A (11$\bar{2}$0) slab of hexagonal NiCo$_2$Ge$_2$ (P$\bar{6}$m2) (5.8 Å slab) was studied in r²SCAN+rVV10 (remark: not the ground state), where its vacuum work function equals 4.92 eV.
Within DFT-LDA, N substituting for O (4-fold site) in BaCO3 (Imm2) (1 in 18) is found to have a total magnetization of the cell of 1 Bohr magnetons and a highest spin magnetic moment among all atomic sites of 0.747 Bohr magnetons.
Within SevenNet-0 (machine-learned potential), a neutral Al-site vacancy (VAl) in monoclinic Y$_2$Sc$_3$AlN$_6$ (C2) (48 atoms per supercell, pure elements as reference) is found to have a formation energy of 4.41 eV.
Within hybrid DFT (HSE06), a neutral I-site vacancy (VI) (next to 1 I and 3 Sr) in triclinic SrI$_4$ (P$\bar{1}$) (30-site supercell, μ_I at the I-rich limit) is found to have a formation energy of 1.59 eV.
A neutral Sn-site vacancy (VSn) in tetragonal SnSi$_5$C$_6$ (P$\bar{4}$m2) (48 atoms/cell) was studied in hybrid DFT (HSE06), where its calculated highest occupied to lowest unoccupied eigenvalue gap equals 0.000 eV.
A (001) slab of monoclinic GeO$_2$ (C2/m) (15.1 Å slab) was studied in hybrid DFT (HSE06), where its electron affinity (EA) equals 5.07 eV.
Within HSEsol, a (100) slab of orthorhombic Zr$_3$CoGe$_2$ (Pnma) (10.6 Å slab) is found to have an average DOS within approximately ±0.2 eV of the Fermi level of 0.477 states/eV per atom.
Within DFT (PBEsol), a (11$\bar{2}$0) slab of trigonal IrAg$_2$CuAl$_4$ (P3m1) (10.5 Å slab) (remark: doubtful: the cells may differ in a second way, such as a distortion that only some of them made, so their differences needn't come from the stated change) is found to have a γ$_{surf}$ of 1.44 J/m^2.
Within DFT (PBEsol), a neutral Mo-site vacancy (VMo) (next to 2 Mo and 6 Ru) in rhombohedral W$_3$Mo$_3$Ru$_7$ (R3m) (52 atoms per supercell, pure elements as reference) is found to have a formation energy of 3.20 eV.
Within DFT (r2SCAN), Zn replacing Co (ZnCo) (site 2 of 2) in tetragonal Co$_3$Ni (I4/mmm) (1-in-24 replacement) is found to have a lattice parameter along the a axis of 3.528 Å, a c-axis length of 6.911 Å, a mean distance between the dopant and its 12 nearest neighbours of 2.515 Å and a change in average atomic volume of 0.632 %.
monoclinic Mg$_2$Cd$_4$Se$_2$S$_3$Te (Cm) was studied in hybrid DFT (HSE06), where its alloy formation enthalpy from the Cm parent compounds Mg$_2$Cd$_4$Se$_5$Te and Mg$_2$Cd$_4$S$_5$Te equals -1.045 meV per atom.
K replacing Sr (KSr) in monoclinic SrCuZn$_3$ (C2/c) (1-in-6 replacement) was studied in DFT (r2SCAN), where its average DOS within approximately ±0.4 eV of the Fermi level equals 0.462 states/eV per atom.
tetragonal Ti$_6$C$_2$N (P4$_2$/mnm) was studied in DFT (PBEsol), where its C33 equals 409.0 GPa, its C44 equals 113.5 GPa, its ν$_H$ equals 0.253, its longitudinal wave velocity of the polycrystalline aggregate equals 8.748 km/s, its v$_t$ (polycrystal) equals 5.030 km/s and its Debye temperature derived from elastic moduli equals 715.4 K.
triclinic TiAlNb$_2$C$_4$ (P$\bar{1}$) was studied in r²SCAN+D3(BJ)-ATM, where its average DOS within approximately ±0.4 eV of the Fermi level equals 0.204 states/eV per atom.
A neutral As-site vacancy (VAs) (site 4 of 6) in monoclinic B$_8$PAs$_6$Sb (Cm) (32 atoms/cell) was studied in r²SCAN+D3(BJ)-ATM, where its total magnetization of the cell equals 1 Bohr magnetons and its highest spin magnetic moment among all atomic sites equals 0.235 Bohr magnetons.
A (11$\bar{2}$0) slab of rhombohedral Ta$_2$RuCoSi$_2$ (R$\bar{3}$m) (3.9 Å slab) was studied in HISS+SOC, where its average DOS within approximately ±0.2 eV of the Fermi level equals 0.712 states/eV per atom.